DFT results

DFT-r2SCAN predicts that an O atom (bonded to 2 In and 1 Zn; 3.25 Å from the defect) at an O vacancy (charge 0; the missing O was bonded to 2 In and 2 Ga; nearest metals In at 2.1 Å, In at 2.1 Å, Ga at 2.1 Å, Ga at 2.4 Å and In at 3.5 Å) in amorphous 3:2:1 indium-gallium-zinc oxide (remark: not checked against measurements; a learned potential made the glass; with the core hole its sign may differ) has an initial-state O 1s binding-energy shift (relative to its element's mean in the defect-free film) of -0.17 eV and an initial-state O 1s binding-energy shift (relative to the same atom without the defect) of -0.21 eV. transition-state theory on rev-vdW-DF2//r2SCAN+rVV10 gives HfCl4 adsorbed on a full inhibitor layer of butanoic acid (bound by nPrCOOH → C4H7O* + O* + ½ H2; 4.0 per nm²), less one molecule per cell, on bare W(110) (1.48 nm² cell, gas at 10 Pa) (remark: not checked against measurements; with estimated vibrations) a log10 of the equilibrium fractional coverage by the intact molecule, ignoring reactions (250 °C) of 0.0. r2SCAN+rVV10//rev-vdW-DF2 gives the reaction Co(acac)3* → Co(acac)2* + acac* on Co/Si-terminated CoSi(100) (acac: acetylacetonate) (remark: the same calculation in rev-vdW-DF2 missed its lab check; the energy of spin polarization is rev-vdW-DF2's; may be too high, as its change with spin is borrowed; no saddle, and the path may rise further; the slab's lower magnetic state isn't used) an energy of the proposed path's top above the adsorbed reactant of 1.22 eV and an energy of the proposed path's top relative to the gas-phase reactant of -1.33 eV. r2SCAN+rVV10 predicts that the reaction Si-C + HF → Si-F + H-C of one molecule with one Si-C bond in non-crystalline SiCN hydrogenated to 21 at.% H (cell formula Si46N32C26H28) (at one 1.91 Å bond picked for a low product, with the attacked Si bonded to 2 N and 2 C, and the leaving C to 1 H and 3 Si at angles of 84°, 114° and 122° to the bond) (remark: the glass is a bond-switching model; this glass's gap and easiest reactions may be those of defects) has a zero-point correction to the energy of the molecule beside the bond before it reacts (relative to the free gas and the empty glass) of 0.05 eV, a zero-point correction to the transition-state energy (relative to the free gas and the empty glass) of -0.04 eV and a zero-point correction to the reaction energy (from the free gas and the empty glass) of 0.15 eV. harmonic transition-state theory on RPBE//rev-vdW-DF2 predicts that cyclo[CH(O)CHCHCHCH]_ad → CHCHCHCHCHO_ad on the (111) surface of Cu has a log10 of the forward rate constant in s⁻¹ (200 °C) of 5.5, a log10 of the forward rate constant in s⁻¹ (300 °C) of 6.9, a log10 of the forward rate constant in s⁻¹ (400 °C) of 7.8 and a log10 of the backward rate constant in s⁻¹ (300 °C) of 6.7. CCSD(T)//PBE0-D3(BJ) predicts that the gas-phase reaction Hf(OEt)4 + HF → HfF(OEt)3 + EtOH (remark: not checked against measurements; the reactants first form a complex; the barrier from the reactants' complex may be much higher) has an activation enthalpy at 298 K (one step, from separated reactants) of -40.0 kJ/mol. CCSD(T)//ωB97X-D3(BJ) gives the gas-phase ion-pair formation e⁻ + CH2Cl → CHCl⁺ + H⁻ + e⁻ (remark: not checked against measurements) a thermochemical threshold energy at 0 K of 12.73 eV. HSE06-D3(BJ)//r2SCAN+rVV10 gives the reaction La(CH3COO)* + 2 F* → La vacancy + LaF2(CH3COO)(g) at a top La atom (originally bonded to 9 F) on LaF3(0001) slab (1.33 nm² cell) (remark: not checked against measurements) a desorption energy of the etch product of 5.75 eV. ωB97M-V//ωB97X-D3(BJ) gives the reactant complex of the gas-phase reaction MoO2Br2 + Si(NH2)4 → MoO2(NHSi(NH2)3)Br + HBr (singlet; second reactant: a molecular model of an amino group; surface modeled: silicon nitride) (remark: not checked against measurements) an enthalpy at 298 K relative to the separated reactants of -110.2 kJ/mol. r2SCAN-D4/SMD//B3LYP-D4 gives H3O⁺-mediated Ge–Te bond hydrolysis in GeH2(OH)–TeGeH3 (GeTe cluster model) in aqueous solution (3 further explicit waters, etchant at 1 mol/L, an alternative to the lowest path found, associative path) (remark: this method missed its lab check; probably too high, as the hydronium must stay beside the bond) a Gibbs energy barrier at 25 °C (largest rise from the reactants or any minimum reached first) of 105.0 kJ/mol. PBEsol ΔSCF on r2SCAN+rVV10 geometries gives a C atom (bonded to 3 H and C) of intact adsorbed EtSH on pristine InP (110) facet (coverage 0.68 per nm²) (remark: not checked against measurements) a core-level C 1s binding-energy shift (relative to C bonded to 3 H and C in gaseous EtSH) of -0.69 eV. transition-state theory on r2SCAN+rVV10 predicts that the reaction RuO4 → RuO3* + O* at a full inhibitor layer of ethanol (bound by EtOH → C2H5O* + ½ H2; 6.7 per nm²) on bare TiN(100) (1.78 nm² cell, gas at 10 Pa) (remark: not checked against measurements; a higher saddle may lie on the way; a surface atom is drawn up, over an unknown barrier; from a constrained structure, not a true saddle; its electronic state is in doubt; the adsorbed precursor is ionized, so this holds only at about one per cell; with estimated vibrations) has a log10 of the net rate per site in s⁻¹, ignoring competing reactions (150 °C) of 4.3, a log10 of the net rate per site in s⁻¹, ignoring competing reactions (250 °C) of 4.3 and a log10 of the net rate per site in s⁻¹, ignoring competing reactions (350 °C) of 4.2. DFT (LDA) predicts that O-deficient, Sc-doped monoclinic Hf0.5Zr0.5O2 (P21/c), 6.25% of cation sites holding Sc and 1.56% of O sites empty for charge neutrality (clamped to the polar phase's (001) plane at +1% biaxial strain, in its own lowest orientation, one quasi-random Hf15Zr15Sc2O63 cell) (remark: not checked against measurements) has a shortest edge of the pseudocubic cell of 5.046 Å, a middle edge of the pseudocubic cell of 5.192 Å and a longest edge of the pseudocubic cell of 5.239 Å. B2GP-PLYP-D3(BJ)//ωB97X-D3(BJ) gives the gas-phase ion-pair formation e⁻ + TaCl4(acac) → TaCl3(acac)⁺ + Cl⁻ + e⁻ (acac: acetylacetonato) (remark: not checked against measurements) a thermochemical threshold energy at 0 K of 6.48 eV. r2SCAN with half a core hole gives an O atom (neighbours In at 2.09 Å (which has 5 O), In at 2.11 Å (6 O), In at 2.14 Å (6 O)) in amorphous 3:1:1 indium-gallium-zinc oxide (defect-free, quenched sample 4, 1 eV broadening, energy scale calibrated to ZnO's measured peak) (remark: such values missed their lab check; a learned potential made the glass) an onset of the O K-edge absorption (where the cross-section reaches 0.25 Mb) of 531.15 eV, a centroid of the O K-edge absorption (over 528 to 548 eV) of 537.90 eV, a peak energy of the O K-edge absorption (1st of 2 peaks) of 533.2 eV and a peak energy of the O K-edge absorption (2nd of 2 peaks) of 537.7 eV. DFT-r2SCAN gives the point defect Cu_Al in rhombohedral perovskite lanthanum aluminium oxide (in its lowest form at each charge) (remark: rough, as the host's stress is far from linear; not checked against measurements) a lowest principal value of the elastic dipole (positive if it expands the crystal) (charge -2, Fermi level at the valence band top) of 16.3 eV, a middle principal value of the elastic dipole (positive if it expands the crystal) (charge -2, Fermi level at the valence band top) of 18.2 eV and a highest principal value of the elastic dipole (positive if it expands the crystal) (charge -2, Fermi level at the valence band top) of 18.2 eV.